## diamond (Fd-3m structure) in which tellurium substitutes for 1.56% of the carbon atoms (2.8×10²¹ impurities per cubic centimeter), non-SOC calculation, ordered array of charge-neutral dopants, undoped r2SCAN cell parameters, dopant point group 3m
TASK on r2SCAN geometries results
remark: not checked against measurements; another form is close in energy, and other methods may prefer it
shift of the lowest VBM sublevel (doped − undoped): 0.073 eV
spectral weight of the lowest sublevel of the split valence band edge: 60 %
shift of the second-lowest VBM sublevel (doped − undoped): 0.126 eV
weight of the second-lowest split VBM level in the spectral function: 30 %